Computed values

Within DD-PBE0 on HSE06 geometries, a barium–niobium defect pair (Ba_Hf–Nb_Hf) in monoclinic HfO2 (space group P2_1/c) (charge 0, spin 1/2, about C1 symmetry, nucleus: Hf with 7 O at 2.03 to 2.22 Å, 2.17 Å from the atom with the most spin) (remark: this charge is never the stable one) is found to have a N↑ − N↓ in the atom's Voronoi cell of -0.007 electrons.
Within HSE06, an arsenic–titanium defect pair (As_Si–Ti_Si) in 4H-SiC (space group P6_3mc) (4H polytype, charge 0, spin 1/2, on the hexagonal site of Si and the quasi-cubic site of Si, about Cs symmetry, nucleus: Si with 4 C at 1.84 to 1.91 Å, 3.0 Å from the atom with the most spin) is found to have a N↑ − N↓ in the atom's Voronoi cell of 0.010 electrons, a site-projected net spin of s character (PAW sphere) of 0.005 electrons, a p-orbital spin population in the atom's PAW sphere of 0.003 electrons and a d-orbital spin population in the atom's PAW sphere of 0.002 electrons.